formula	symmetry	case	theory	remark	result
amorphous In-Ga-Zn oxide (In:Ga:Zn = 1:3:6)	-	O atom (bonded to 2 Ga and 1 Zn at 1.84 to 1.93 Å), defect-free, quenched sample 7	r²SCAN	such values missed their lab check; a learned potential made the glass	¹⁷O quadrupole coupling constant (C_Q) 5.97 MHz; quadrupolar asymmetry 0.48
γ-InSe in space group R3m with As on 6.25% of its Se sites, N(As) = 1.1×10²¹ cm⁻³	-	3D bulk layered phase, charge-neutral ordered dopants, site bonded to 3 In, lower half of its layer along z, undoped r2SCAN+rVV10 cell, 3m dopant site, no spin-orbit	TASK on r2SCAN+rVV10 geometries	not checked against measurements; another form is close in energy, and other methods may prefer it	Fermi level depth below the valence band maximum (undoped host, rigid-band approximation, same hole concentration) 0.483 eV; density of states at EF with the host bands unperturbed and EF shifted to give the same hole concentration 3.9e+21 per eV per cm³
Q³ α-cristobalite SiO2(101) surface (4.9 SiOH nm⁻²)	-	band of the Si-O stretch of OH bonded to Si (the lower in wavenumber of 2 such; one mode per cell) at the reacting site after the step O-H* + Mo(NtBu)2(NMe2)2 → O-Mo(NtBu)2(NMe2)* + HNMe2, in-plane cell area of 1.6 nm²	r2SCAN+rVV10	the product may have lower forms	average length of the stretching bonds 1.633 Å; bond-projected interatomic force constant in Cartesian coordinates 25.5 eV/Å²
clean GaAs(110) surface	-	reaction AsH3(g) → AsH2* + H* (dissociative adsorption; AsH2 goes to the Ga atom and H to the N atom) at two bonded surface atoms (bare Ga and bare N), A = 1.35 nm² per surface cell	ωB97M-V//r2SCAN+rVV10	r2SCAN+rVV10 missed its lab check on barriers	energy barrier measured from the adsorbed state 1.09 eV; ETS − E(separated reactants) 0.41 eV; activation energy of the reverse reaction 2.29 eV
cyclo[CH(SiH3)CHCHCHCH]* dissociating to (Cp)* + SiH3* on the molybdenum/silicon-terminated tetragonal MoSi2(110) surface	-	-	harmonic transition-state theory on optB88-vdW//rev-vdW-DF2	the same calculation in rev-vdW-DF2 missed its lab check on barriers; the barrier may be far too high, as the path may not begin at the reactant's lowest pose	base-10 logarithm of the forward reaction rate constant in s⁻¹ at 200 °C 1.9; base-10 logarithm of the forward reaction rate constant in s⁻¹ at 300 °C 4.0; base-10 logarithm of the forward reaction rate constant in s⁻¹ at 400 °C 5.4; log10 of the reverse reaction rate per site in s⁻¹ at unit coverages and 300 °C 5.8; log10 of the reactive sticking coefficient at 300 °C 0.0
tetragonal tantalum nitride (Ta4N5)	I4/m	O bound to the Ta vacancy, O in V_Ta (3 Ta, 1 N nearby), displaced host N, solution energy with vacancy formation, μ_O from O2(g), μ_Ta = elemental Ta	RPBE on rescaled r2SCAN geometries	not checked against measurements	solution energy without ZPE correction 2.22 eV; ΔE_sol (with r2SCAN ZPE correction) 2.25 eV
beta-Si3N4	P63/m	Ti on Si's site next to interstitial H, in its lowest form at each charge	DD-r2SCAN	the supercell may bias an open shell's anisotropy; not checked against measurements	dE_f/dε for biaxial strain in the (001) plane, tension positive, q = 0 -213 meV/%; dE_f/dε for uniaxial stress ∥ [100] (ε > 0 in tension, q = 0, min. over orientations) -136 meV/%; strain derivative of the defect formation energy for uniaxial stress along [100] (tensile strain positive), charge state 0, maximum over defect orientations 14 meV/%
the fourth intermediate in the aqueous cleavage of the Si-O bond of SiF3-OAl(OH)3⁻ (a cluster model of a silicate of Al) by HF with H3O⁺	-	3 further explicit waters, etchant at 1 mol/L, its parts already together, associative path; at this point: adduct	B3LYP-D4/C-PCM	-	Si(central)–O(leaving) bond length 1.839 Å
gaseous SnCl4(NHMe2)	-	name: tetrachloro(dimethylamine)tin	G0W0@ωB97X-D3(BJ)//ωB97X-D3(BJ)	not checked against measurements	binding energy of occupied level 14, counted from the highest, with levels of like energy grouped 18.4 eV; binding energy of occupied level 15, counted from the highest, with levels of like energy grouped 22.6 eV; binding energy of occupied level 16, counted from the highest, with levels of like energy grouped 24.1 eV; binding energy of occupied level 17, counted from the highest, with levels of like energy grouped 24.2 eV; binding energy of occupied level 18, counted from the highest, with levels of like energy grouped 24.8 eV; binding energy of occupied level 19, counted from the highest, with levels of like energy grouped 25.4 eV
HfO2	Pca21	N on O's site next to Y on Hf's site, charge +1, at a 3-fold site of O, C1 symmetry, local vibrational mode: the only one, mainly a stretch of O-N	HSE06 at r2SCAN's lattice	its lab check passed, but had no case like this	harmonic frequency 1144 cm⁻¹
amorphous multicomponent oxide with In, Ga and Zn cations in a mole ratio of 3:2:1	-	Zn atom (bonded to 4 O; 3.98 Å from the defect) at an O vacancy holding two H (charge 0; as two H on metals; the missing O was bonded to 1 In and 2 Ga; nearest metals Ga at 2.1 Å, In at 2.1 Å, Ga at 2.4 Å, Ga at 3.2 Å and In at 3.7 Å)	r²SCAN	such values missed their lab check; a learned potential made the glass	C_Q(⁶⁷Zn) 27.0 MHz; quadrupolar asymmetry 0.71
oxygen vacancy near the a-ZrO2/a-SiO2 interface	-	site in the amorphous ZrO2 film, 1.3 Å off interface 2, CN = 3 (Zr)	TASK	one site in one model; one charge is only metastable; the glass itself may hold the carrier; the defect moves or rebonds away from this site; a nearby site is lower; a lower state of another sort isn't counted; a lower structure may be missing; the same calculation in HSE06 missed its lab check	ε(+2/+1) − E_VBM, a-ZrO2 4.88 eV
transition state 2 in the cleavage of the Si-Si bond of Si(OH)3-SiH(SiH3)2, a cluster model of Si, by H2O in aqueous solution	-	3 further explicit waters, in pure water, associative path; at this point: Si-Si breaks and H transfer	ωB97M-V/SMD//B3LYP-D4	-	Wiberg bond index of the Si–Si bond to the leaving group 0.38; partial charge on the central Si from IAO population analysis 1.79 e; IAO charge on the leaving Si -0.38 e
cubic Cu	Fm-3m	B atom adsorption on the (111) surface, unreconstructed, with the B step (close-packed, with a triangular microfacet), on the vicinal (332) surface with terraces 11.7 Å wide, one B per 7.6 Å of step, with B in the terrace's middle, bonded to 4 Cu of the terrace	PBEsol	-	perpendicular distance d⊥ above the bulk-terminated terrace 1.02 Å; minimum B-Cu distance 1.86 Å
dimer-reconstructed Ge(100)-(2×1) surface with each dimer atom capped by one H	-	etch step (*Ge)GeF3 + F(g) → *Ge• + GeF4(g) (F• breaking the last Ge-Ge back bond; once the site has reacted with 2 HF), surface area of 1.28 nm² per cell	RPBE//r2SCAN+rVV10	not checked against measurements; its electronic state is in doubt	reaction energy from the separated reactants to the adsorbed products, before desorption -3.01 eV; energy to desorb the gaseous product -0.26 eV
Si0.5Ge0.5(100)-(2×1):H (one H per dimer atom)	-	etch step (*Si)Si(OH)3 + H2O(g) → *SiH + Si(OH)4(g) (H2O breaking the last Si-Si back bond; once the site has reacted with 2 H2O), before its 2.35 Å bond breaks, the reacting Si has bonded neighbors O at 1.63, 1.64, 1.64 Å and Si at 2.35 Å, simulation cell area 1.22 nm²	r2SCAN+rVV10	one random arrangement of the alloy	zero-point energy correction to the barrier relative to the adsorbed reactant 0.00 eV; zero-point energy difference, transition state minus isolated reactants 0.10 eV; zero-point vibrational energy (ZPVE) correction to the pre-reaction adsorption energy 0.11 eV